First-principles data

Formula & Symmetry & Case & Theory & Result \\
\hline
BaCa2Au2 & Cmc21 & neutral Ca-on-Ba antisite, 30-atom cell & PBEsol & N(E) within ~0.4 eV of E_F 0.710 states/eV per atom \\
ordered Hf₀.₇₅Ti₀.₂₅SSe & P-3m1 & neutral Se vacancy (next to 3 Hf), supercell size: 36 atoms, reference: pure elements & SevenNet-l3i5+D3(BJ) (machine-learned potential) & energy of formation 3.0 eV \\
B2 FeSi & - & Sn on the Si site, 1 of 16 replaced & PBEsol & N(E) within ~0.4 eV of E_F 0.531 states/eV per atom \\
TiSe₂ & P6₃/mmc & atomically thin sheet, 3-layer stack & LDA & N(E) within ~0.2 eV of E_F 0.406 states/eV per atom \\